Computed values

Tl₂Li₅ in R3̄m, No. 166 by DFT-r2SCAN => enthalpy of formation -0.27 eV/atom
Y₂CF₂ in P3̄m1, No. 164 by DFT-r2SCAN => enthalpy of formation -2.70 eV/atom
Re₄LaAs₁₂ in Im3̄, No. 204 by DFT-r2SCAN => enthalpy of formation -0.21 eV/atom
OsCrNa₂O₆ in Fm3̄m, No. 225 by DFT-r2SCAN => enthalpy of formation -1.71 eV/atom